Crystal; Functional; Remark; Breaking Ti-H bond distance at the TS [angstrom]; Transition-state H–H distance for the bond being formed [angstrom]; Modulus of the imaginary harmonic frequency of the transition structure on a rigid slab [cm-1]; net Bader charge on the adsorbate in the activated complex [e]; Zero-point energy correction to the forward activation energy [eV]
formation of TiF3* and H2* from TiHF3* and H* on Al-terminated γ-TiAl(110); rev-vdW-DF2; "the saddle is only one stage's, and another may be higher; DFT didn't follow the whole path"; 1.74; 1.25; 566; -1.88; -0.07